{"formula": "(010) Sc2IrCoGa4 surface", "sg": "#38", "case": "8.1 Å thin film", "xc": "BLYP", "density of states within about 0.2 eV of the Fermi level [states/eV per atom]": 0.725}
{"formula": "Y8Ag2Ga", "case": "(100) film, about 8 Å thick (on the ordered crystal's own axes)", "xc": "PBEsol", "density of states within about 0.2 eV of the Fermi level [states/eV per atom]": 1.309}
{"formula": "(010) Sr3Ir2Ga4 surface", "sg": "#12", "case": "6.7 Å thin film", "xc": "HSE06", "density of states within about 0.2 eV of the Fermi level [states/eV per atom]": 0.361}
{"formula": "(100) PtCu2Al surface", "sg": "#119", "case": "5.6 Å thin film", "xc": "r²SCAN+SOC", "remark": "doubtful", "density of states within about 0.2 eV of the Fermi level [states/eV per atom]": 0.315}
{"formula": "(10-11) ZnIr2Sn2 surface", "sg": "#164", "case": "12.4 Å thin film", "xc": "r²SCAN+rVV10", "density of states within about 0.2 eV of the Fermi level [states/eV per atom]": 0.404}
{"formula": "PtV2Te6", "sg": "#12", "case": "2D form, 1 ML", "xc": "HSE06+D3(BJ)", "density of states within about 0.2 eV of the Fermi level [states/eV per atom]": 0.267, "spin polarisation near the Fermi level [%]": 11.43, "largest spin moment on one atom [μB]": 1.979}
{"formula": "LaRhPdSi2", "sg": "I-4m2", "case": "(100) surface, 4.1 Å film", "xc": "HSE06", "density of states within about 0.2 eV of the Fermi level [states/eV per atom]": 0.541}
{"formula": "(10-10) Ba2MgAu6Al surface", "sg": "#166", "case": "7.9 Å thin film", "xc": "r2SCAN", "density of states within about 0.2 eV of the Fermi level [states/eV per atom]": 0.344}
{"formula": "(100) Sn5As4P surface", "sg": "#139", "case": "8.0 Å thin film", "xc": "LDA", "remark": "doubtful", "density of states within about 0.2 eV of the Fermi level [states/eV per atom]": 0.514}
{"formula": "(11-20) PtCu6 surface", "sg": "#148", "case": "10.2 Å thin film", "xc": "PBEsol", "density of states within about 0.2 eV of the Fermi level [states/eV per atom]": 0.376}
{"formula": "(100) CaNiAgGe surface", "sg": "#129", "case": "7.9 Å thin film", "xc": "HSE06", "density of states within about 0.2 eV of the Fermi level [states/eV per atom]": 0.287}
{"formula": "(110) Pd4P surface", "sg": "#88", "case": "3.6 Å thin film", "xc": "v2-sregTM", "density of states within about 0.2 eV of the Fermi level [states/eV per atom]": 0.588}
{"formula": "(110) YZr2Ga surface", "sg": "#63", "case": "8.3 Å thin film", "xc": "r2SCAN", "density of states within about 0.2 eV of the Fermi level [states/eV per atom]": 1.005}
{"formula": "AuAl", "sg": "Pnma", "case": "(010) surface, 3.5 Å film", "xc": "LDA+SOC", "remark": "doubtful", "density of states within about 0.2 eV of the Fermi level [states/eV per atom]": 0.405}
{"formula": "(010) Y7Pt2Se2 surface", "sg": "#44", "case": "22.6 Å thin film", "xc": "optB88-vdW", "density of states within about 0.2 eV of the Fermi level [states/eV per atom]": 0.945}
{"formula": "La2Sc", "sg": "#155", "xc": "r²SCAN+SOC", "density of states within about 0.2 eV of the Fermi level [states/eV per atom]": 1.478}
{"formula": "(100) TaNbSn surface", "sg": "#107", "case": "7.0 Å thin film", "xc": "PBEsol", "density of states within about 0.2 eV of the Fermi level [states/eV per atom]": 0.996}
{"formula": "Zr5TaZn4", "sg": "P4/mmm", "case": "(110) surface, 4.7 Å film", "xc": "r²SCAN+D3(BJ)", "remark": "doubtful", "density of states within about 0.2 eV of the Fermi level [states/eV per atom]": 1.200}
{"formula": "FeRh2Pt", "sg": "I-4m2", "case": "(100) surface, 5.7 Å film", "xc": "vdW-DF2", "density of states within about 0.2 eV of the Fermi level [states/eV per atom]": 1.704, "spin polarisation near the Fermi level [%]": -2.28, "largest spin moment on one atom [μB]": 3.024}
{"formula": "(110) VRh2Ga surface", "sg": "#123", "case": "5.9 Å thin film", "xc": "HSE06", "density of states within about 0.2 eV of the Fermi level [states/eV per atom]": 0.589}
{"formula": "(11-20) IrCo3 surface", "sg": "#187", "case": "3.9 Å thin film", "xc": "PBEsol", "density of states within about 0.2 eV of the Fermi level [states/eV per atom]": 1.379, "spin polarisation near the Fermi level [%]": -44.52, "largest spin moment on one atom [μB]": 1.957}
{"formula": "(110) Co3CuAl4 surface", "sg": "#10", "case": "11.5 Å thin film", "xc": "PBEsol", "density of states within about 0.2 eV of the Fermi level [states/eV per atom]": 0.624}
{"formula": "(110) BaPdIn surface", "sg": "#198", "case": "10.1 Å thin film", "xc": "r²SCAN+SOC", "density of states within about 0.2 eV of the Fermi level [states/eV per atom]": 0.642}
{"formula": "YCo4Sn2Ge4", "sg": "I-42m", "case": "(001) surface, 4.2 Å film", "xc": "r2SCAN", "density of states within about 0.2 eV of the Fermi level [states/eV per atom]": 0.642}
{"formula": "HfTi2VO8", "case": "(001)-oriented film, ≈10-Å-thick layer, indices in the ordered crystal's lattice basis", "xc": "PBEsol", "density of states within about 0.2 eV of the Fermi level [states/eV per atom]": 0.275, "spin polarisation near the Fermi level [%]": 98.22, "largest spin moment on one atom [μB]": 0.659}
{"formula": "(11-20) NiAu2Sb6 surface", "sg": "#162", "case": "10.2 Å thin film", "xc": "HSE06", "density of states within about 0.2 eV of the Fermi level [states/eV per atom]": 0.342}
{"formula": "(110) HfZrAg surface", "sg": "#123", "case": "6.8 Å thin film", "xc": "MS0", "density of states within about 0.2 eV of the Fermi level [states/eV per atom]": 1.426}
{"formula": "(100) Ba3Au4 surface", "sg": "#71", "case": "10.9 Å thin film", "xc": "PBEsol", "density of states within about 0.2 eV of the Fermi level [states/eV per atom]": 0.618}
{"formula": "AlNbC2", "sg": "R-3m", "case": "(11-20) surface, 4.7 Å film", "xc": "PBEsol", "density of states within about 0.2 eV of the Fermi level [states/eV per atom]": 0.434}
{"formula": "(110) WPd4Au surface", "sg": "#47", "case": "4.5 Å thin film", "xc": "MS-PBEl", "remark": "doubtful: the average over energy may be far from the value at the Fermi level itself, and can even change the other way", "density of states within about 0.2 eV of the Fermi level [states/eV per atom]": 0.617}
{"formula": "MgGa5", "sg": "C2/m", "case": "(110) surface, 7.3 Å film", "xc": "PBEsol", "density of states within about 0.2 eV of the Fermi level [states/eV per atom]": 0.286}
{"formula": "(100) Ta2Co2Al surface", "sg": "#127", "case": "6.8 Å thin film", "xc": "AM05", "density of states within about 0.2 eV of the Fermi level [states/eV per atom]": 0.838}